* iridium monosilicide (Pnma, No. 62), vacant silicon site: PBEsol (remark: the same calculation in r2SCAN missed its lab check on diffusion in compounds; the perfect crystal would probably distort at 0 K; a lower path may exist; the crystal distorts easily, so it may depend on the cell; may not be converged with the cell's size) Q_a (E_f + E_m), stoichiometric crystal at 300 °C 3.65 eV, activation energy for diffusion along c (formation + migration), stoichiometric crystal at 300 °C 3.65 eV